First-principles data

compound  space group  system  method  remark  result
ZrO2  P42/nmc  Gd on Zr's site  r²SCAN  this charge state isn't settled  Bader charge of the Gd atom (defect charge +1) 2.21 e
amorphous Si3N4, surface groups: 4.3 NH2/nm² + 4.3 NH/nm²  -  reaction N-H* + TiBr4 → N-TiBr3* + HBr, cell footprint 1.16 nm², gas pressure set to 10 Pa  transition-state theory on rev-vdW-DF2//r2SCAN+rVV10  this method missed its lab check on sticking probabilities; includes a surface proton's move; its edge-sharing tetrahedra may be unusually reactive; one patch of a glass that a learned potential made; the saddle may be that of another motion; the slab has a lower form  Arrhenius activation energy of the reaction from the adsorbed state (250 °C) 1.00 eV; log10 of the rate constant of the reaction from the adsorbed state in s⁻¹ (250 °C) 3.5